DFT results

r2SCAN+rVV10 with HSE06 band edges run on fcc Pd(111) on orthorhombic CuSbS2(001) (remark: this method failed a lab check: a barrier's change between two metals on one substrate) finished: n-type SBH = 0.716 eV, p-type SBH = 0.924 eV
r2SCAN+rVV10 with HSE06 band edges run on cubic YMg(111) on cubic SiC2N4(111) (remark: this method failed a lab check: a barrier's change between two metals on one substrate) finished: n-type SBH = 1.77 eV, p-type SBH = 3.79 eV